TlReS4 (I41/amd)
functional: HSE06@PBE
calculated smallest direct gap: 1.858 eV

ordered W0.25Mo0.75S2 (No. 44), +2.4% equibiaxial strain in (010), other strain components zero
functional: PBE+D3(BJ)
hole mass (harmonic mean over directions): 0.635 m_e
energy relative to the unstrained cell: 17.00 meV/atom
mean in-plane stress, positive in tension: 6.424 GPa

InF3 (No. 221)
functional: r²SCAN
remark: doubtful
hole mass (harmonic mean over directions): 3.115 m_e

Ni5Lu (No. 191), uniaxial ε_[1-100] = +2%, ε⊥ = 0
functional: GGA-PBE
net moment: 0.26 μB per atom